DFT results

With DD-r²SCANH, we obtain for Cs2ZnCl4 [I4/mmm] a calculated lowest direct bandgap of 6.993 eV. Calculations on Pb3ZnSTeSe2 [Amm2] with r²SCAN+rVV10+SOC yield a hole effective mass m$_{h}$* harmonically averaged over directions of 0.211 m0. With PET-OMat-S (machine-learned potential), we obtain for LaAuPdIn [R3m] a Hill-averaged shear modulus G$_{H}$ of 19.31 GPa, a polycrystalline Young's modulus (Hill) of 53.10 GPa, a stiffness matrix element C11 of 103.9 GPa, a stiffness matrix element C12 of 73.22 GPa, a stiffness matrix element C13 of 53.10 GPa and a stiffness matrix element C33 of 82.50 GPa. With DFT-r2SCAN, we obtain for In$_{2}$Pd$_{4}$Mg$_{3}$ [No. 164] a density of 7.913 g/cm3, an average distance from each atom to its closest neighbor of 2.739 Å, a unit-cell parameter a of 4.531 Å, a lattice parameter c of 8.595 Å and a mean bond length between the In site and its 7 nearest neighbours of 2.789 Å.